First-principles data

Q: What does transition-state theory on HSE06-D3(BJ)//r2SCAN+rVV10 with a ωB97M-V cluster correction give for the reaction O-Si(SiCl3)(OH)2* + H2O → O-Si(OH)3* + SiHCl3 (co-reactant's ligand exchange; following O-H* + Si2Cl6 → O-Si(SiCl3)Cl2* + HCl and then O-Si(SiCl3)Cl2* + H2O → O-Si(SiCl3)Cl(OH)* + HCl and then O-Si(SiCl3)Cl(OH)* + H2O → O-Si(SiCl3)(OH)2* + HCl; the grafted Si is bonded to one O of the surface; SiCl3 = trichlorosilyl) on α-cristobalite SiO2(101) at a hydroxyl coverage of 4.9 nm⁻² (one OH per silanol Si) (calculated in a cell of 1.63 square nanometers) (remark: r2SCAN+rVV10 missed its lab check on barriers; a higher saddle may lie on the way)?
A: The log10 of the rate constant of crossing the barrier in s⁻¹ (from the adsorbed state, 300 °C) is 1.9 and the log10 of the rate constant of crossing the barrier in s⁻¹ (from the adsorbed state, 400 °C) is 3.3.

Task: estimate the LAK on r2SCAN geometries result for an O atom (bonded to 1 In, 1 Ga and 2 Zn; 2.90 Å from the defect) at interstitial H (charge +1; as a hydroxyl; nearest metals Ga at 2.6 Å, In at 2.7 Å, In at 2.8 Å, In at 2.9 Å and Zn at 3.3 Å) in amorphous multicomponent oxide with In, Ga and Zn cations in a mole ratio of 5:1:6 (remark: such values missed their lab check; a learned potential made the glass).
Answer: quadrupole coupling C_Q of ¹⁷O -2.59 MHz

Task: estimate the HSE06 on r2SCAN geometries result for InGaZnO4 (R3m) with B on 11.1% of the Zn sites (1.4×10²¹ cm⁻³) (crystal with Ga and Zn in separate layers, periodic array of neutral dopants, at the undoped r2SCAN lattice, site symmetry m, no spin-orbit coupling) (remark: this method missed its lab check; another form is close in energy, and other methods may prefer it).
Answer: rise of the absorption edge (undoped host with as many electrons in rigid bands) 1.341 eV, optical effective mass (undoped host with as many electrons in rigid bands) 0.455 m_e and unscreened plasma energy (undoped host with as many electrons in rigid bands) 2.03 eV

Task: estimate the LDA result for monoclinic P21/c ZrO2 co-doped with Y (6.25%) and W (3.12%) on the cation sublattice (relaxed lattice parameters and positions (zero stress), one Zr29Y2WO64 SQS, no configurational averaging) (remark: not checked against measurements).
Answer: energy relative to the polar Pca21 phase -32.2 meV per formula unit

Task: estimate the HSE06 ΔSCF on r2SCAN+rVV10 geometries result for a surface O atom (bonded to N and 2 Hf; 0.2 Å below the adsorbate-free surface's top heavy atom) beside reacted XeF2 (split into Xe (with no bond to the surface) and 2 × F (on Hf)) on aminated m-HfO2(001) with 3.8 bridging NH2/nm² and 3.8 bridging OH/nm² (adsorbed at a surface density of 0.95 × 10¹⁴ per cm²) (remark: its lab check passed, but had no case like this; the surface is metastable, as it has a lower form; other products may be lower).
Answer: core-level O 1s binding energy (from the vacuum level of the adsorbate-free surface, calibrated to one measured line) 537.55 eV and core-level O 1s binding-energy shift (relative to the substrate's own line) 2.85 eV

Q: What does optB88-vdW//rev-vdW-DF2 give for Ru(tmm)(CO)3 adsorbed on Ru(10-15) precovered with 11.8 H per nm² (1.69 nm² cell, tmm: trimethylenemethane) (remark: the same calculation in rev-vdW-DF2 missed its lab check on clean surfaces; a ligand is bound by another atom than usual)?
A: The adsorption energy (negative if bound) is -3.09 eV.

Q: What does optB88-vdW//rev-vdW-DF2 give for the SiH2CH3/CoSi(100) adsorption system (Co/Si-terminated, 6.8 CH3/nm² preadsorbed) (1.17 nm² of surface per periodic cell) (remark: the same calculation in rev-vdW-DF2 missed its lab check on clean surfaces; the layer rearranges into a higher form than its reference, and a lower one may exist)?
A: The formation energy (against CH4(g), SiH4(g) and H2(g)) is -0.14 eV and the change in adsorption energy from the clean surface (positive if weaker) is 0.72 eV.

Task: estimate the HSE06 result for an N dangling bond (backed by two Ga and one Al) with Se in place of the N near the interface of Al2O3 on Al0.25Ga0.75N(0001) (depth 1.3 Å in the Al0.25Ga0.75N, N-polar (000-1) face against Al2O3, interface 2) (remark: one site in one model).
Answer: net spin moment (charge state 0) 0.00 μB, length of the Se atom's shortest bond, to Al (charge state 0) 2.343 Å and intrinsic atomic orbital (IAO) charge of the Se atom (charge state 0) -0.10 e

Task: estimate the DD-PBE0 on HSE06 geometries result for Mo on Al's site in wurtzite AlN [P63mc] (charge +2, spin 1/2, about Cs symmetry, nucleus: Mo with 4 N at 1.88 to 1.95 Å, part of the defect and with the most spin).
Answer: net spin on the atom (in its Voronoi cell) 0.759 electrons

Q: What does LDA on r2SCAN+rVV10 geometries give for a wurtzite Al0.75Y0.25N(0001) film sandwiched between Ta-terminated TaC(111) electrodes under short-circuit conditions (single-domain film of 8 cation layers, zigzag-chain ordering of the minority cation, abrupt interfaces, rocksalt TaC coherently strained to the film) (remark: the same calculation in HSE06 missed its lab check; the electrode is strained by up to 6.2%)?
A: The electron barrier (interface that the polarization points away from) is 0.70 eV, the electron barrier (interface that the polarization points toward) is 0.95 eV, the hole barrier (interface that the polarization points away from) is 2.09 eV and the hole barrier (interface that the polarization points toward) is 1.84 eV.

Task: estimate the optB88-vdW//rev-vdW-DF2 result for the reaction Si3H8* + F* → SiH3SiH2SiH2* + HF* on Si-terminated tetragonal MoSi2(112) precovered with 14.5 F per nm² (1.24 nm² of surface per periodic cell) (remark: the same calculation in rev-vdW-DF2 missed its lab check on clean surfaces' barriers; the surface itself rearranges; an adsorbed state may be short-lived; the layer rearranges into a higher form than its reference, and a lower one may exist; the layer has a lower arrangement that the search missed; the barrier may be far too high, as the path may not begin at the reactant's lowest pose; may include a further rebuilding of the surface).
Answer: reverse activation barrier from the separately adsorbed products 2.07 eV

Task: estimate the r2SCAN result for Zn at the Ga position in ordered Ga0.875Al0.125As [F-43m] (ordered alloy, 24g site, CN = 4 (As), mean bond 2.46 Å).
Answer: Bader charge of the Zn atom (defect charge -1) 0.58 e

Task: estimate the r2SCAN-D4/SMD//B3LYP-D4 result for OH⁻ attack on a GaCl2(H2O)-AsH2 cluster representing GaAs with Ga–As bond rupture in aqueous medium (3 extra explicit H2O, [etchant] = 1 M, hydrolysis pathway) (remark: this method missed its lab check; includes the metal's uptake of water; the metal may hold too few waters).
Answer: Gibbs energy of the first transition state relative to the separated reactants (Ga-O forms and Ga-As breaks, 25 °C) 39.6 kJ/mol and Gibbs energy of the intermediate relative to the separated reactants (with the bond broken and no new group other than water on the metal, 25 °C) 13.8 kJ/mol

Q: What does r2SCAN give for AlSb (F-43m) with Si replacing 3.12% of the Al atoms (5.4×10²⁰ cm⁻³) (neutral dopants in a periodic supercell, undoped r2SCAN+rVV10 lattice parameters) (remark: not checked against measurements)?
A: The mean linear lattice strain if the cell were freed is -0.016 %, the linear lattice strain per dopant density is -0.30 Å³ and the computed change in the band gap from the dopants' lattice strain alone is -0.001 eV.

Task: estimate the DD-RSH-CAM result for Ru at the Zn position in ordered Mg0.25Zn0.75Se [P-43m] (alloy with an ordered atomic arrangement) (remark: less sure for a partly filled d or f shell).
Answer: transition level above valence band (+2/+1) 0.33 eV, transition level below conduction band (+2/+1) 3.04 eV, transition level above valence band (+1/0) 0.90 eV, transition level below conduction band (+1/0) 2.47 eV, transition level above valence band (0/-1) 2.54 eV and transition level below conduction band (0/-1) 0.83 eV

Q: What does r2SCAN give for Be at the In position in bixbyite In2O3 [Ia-3] (charge -1, C1 symmetry, local vibrational mode: the 3rd highest of 3 found about its light atoms, mostly of atoms other than the defect's Be, in a phonon gap) (remark: its lab check passed, but had no case like this)?
A: The harmonic wavenumber is 276 cm-1 and the harmonic wavenumber (¹⁸O in place of ¹⁶O at an O 1.66 Å from the defect's Be) is 269 cm-1.